DFT results

r2SCAN+rVV10 gives the reaction HfCp(NMe2)3 → C11H22HfN3* + H* (by C-H scission; HfCp(NMe2)3 = (cyclopentadienyl)tris(dimethylamido)hafnium) at a full inhibitor layer of acetic acid (bound by AcOH → C2H3O2* + ½ H2; 7.4 per nm²), less one molecule per cell, on bare W(110) (1.48 nm² cell) a net Bader charge of the reacting W atom at the TS of 0.20 e, a net Bader charge of the reacting C atom at the TS of 0.52 e and a net Bader charge of the reacting H atom at the TS of -0.28 e.